| Compound | Symmetry | Case | measured | Method | Result |
|---|---|---|---|---|---|
| triclinic CaFe$_{15}$InSi$_{15}$O$_{48}$ | P1 | - | - | r2SCAN+U | formation enthalpy -2.47 eV per atom |
| hexagonal ScRe$_{3}$Al$_{6}$B$_{2}$ | P6/mmm | - | - | r2SCAN meta-GGA | magnetic moment per atom 0.00 Bohr magnetons per atom |
| triclinic CaFe$_{2}$Sb$_{2}$(PO$_{4}$)$_{5}$(SO$_{4}$) | P1 | - | - | r2SCAN+U | shear modulus of elasticity 43 GPa; tensile modulus 105 GPa |
| hexagonal RbPt$_{2}$IrSe$_{6}$ | P6$_{3}$/mcm | - | - | r2SCAN+rVV10 | magnetic moment per atom 0.00 Bohr magnetons per atom |
| cubic osmium monosilicide | Pm$\bar{3}$m | - | - | r2SCAN+rVV10 | magnetic moment per atom 0.00 Bohr magnetons per atom |
| cubic Sc$_{2}$Ni | Fd$\bar{3}$m | compare: structure | - | PBEsol against the same structure | relative energy ΔE$_{PBEsol}$ referenced to the lower-energy structure reported for the trial 10 meV/atom |
| tetragonal CsLaPd$_{4}$Si$_{4}$ | P4/mmm | - | - | r2SCAN meta-GGA | K$_{0}$ 45 GPa |
| tetragonal CuPdVO$_{6}$ | P$\bar{4}$2$_{1}$m | neutral O vacancy defect, O-rich conditions | - | r2SCAN meta-GGA | formation energy E$_{f}$ 0.33 eV |
| rhombohedral CsLuO$_{2}$ | R$\bar{3}$m | - | - | r2SCAN+rVV10 | formation enthalpy -2.95 eV per atom |
| monoclinic NiZn$_{3}$ | Cm | - | - | r2SCAN meta-GGA | magnetic moment per atom 0.00 Bohr magnetons per atom |
| Na7AsS2 | I4/mmm | - | - | HSE06+D3 | computed lowest direct bandgap 1.57 eV; computed energy gap including spin-orbit interaction 1.31 eV; ρ 2.38 g/cm³; signed distance to the hull of all other phases (positive above) 15 meV/atom |
| rhombohedral Li$_{4}$Sn | R$\bar{3}$m | - | - | r2SCAN+rVV10 | formation enthalpy -0.38 eV per atom |
| rhombohedral Ir$_{3}$O$_{8}$ | R$\bar{3}$ | - | - | r2SCAN meta-GGA | shear modulus of elasticity 116 GPa; tensile modulus 275 GPa |
| orthorhombic Ba$_{2}$Pt$_{2}$Al | Immm | - | - | r2SCAN meta-GGA | shear modulus of elasticity 19 GPa; tensile modulus 51 GPa |
| trigonal Zr$_{11}$N$_{12}$ | P$\bar{3}$m1 | (0001)-oriented surface | - | DFT (PBEsol) | work function 5.93 eV |
| MgGe(BO3)2 | R-3 | neutral O vacancy | - | r2SCAN meta-GGA | change in total cell magnetization due to one vacancy 0.00 μB |
| OsBe5 | F-43m | - | - | r2SCAN meta-GGA | K$_{0}$ 183 GPa |
| Cu2HgSnTe4 | Pnma | no spin | Cu2HgSnTe4 (tetragonal, I-42m): density 6.81 g/cm³ (calculated from X-ray cell) | r2SCAN+rVV10 | ρ 6.67 g/cm³; cohesive energy (E$_{coh}$) 2.94 eV per atom |
| triclinic W$_{7}$SbO$_{24}$ | P$\bar{1}$ | - | - | r2SCAN+U | formation enthalpy -2.05 eV per atom |
| Ga2S3 | Cmc21 | - | Ga2S3 (Cc): band gap 3.2 eV, density 3.7 g/cm³ | HSEsol | computed lowest direct bandgap 3.35 eV; ρ 3.64 g/cm³; signed distance to the hull of all other phases (positive above) 12 meV/atom |
| triclinic Be$_{6}$Ga$_{8}$AlSi$_{6}$B$_{3}$N$_{24}$ | P1 | - | - | HSE06 hybrid DFT | mean atomic volume 8.9 Å^3/atom |
| cubic BaLaMgAsO$_{6}$ | F$\bar{4}$3m | neutral O vacancy defect | - | r2SCAN meta-GGA | change in total cell magnetization due to one vacancy 0.00 μB |
| rhombohedral Hf$_{29}$Sn$_{18}$ | R32 | without spin polarization | - | r2SCAN meta-GGA | formation enthalpy -0.41 eV per atom |
| orthorhombic Sc$_{3}$ZrN$_{4}$ | Cmmm | - | - | r2SCAN meta-GGA | K$_{0}$ 226 GPa |